First-principles data

Calculations on MoF6/GaN(0001) with OH and H2O on the top-layer Ga atoms in a 3:1 ratio (coverage 0.95 per nm², reacted: MoOF6 (with O from the surface, on Ga)) with ωB97M-V//r2SCAN+rVV10 (remark: not checked against measurements; the slab has an unscreened polarization field; the surface is metastable, as it has a lower form; other products may be lower) yield a reactive adsorption energy from the gas (negative if exothermic) of -2.30 eV.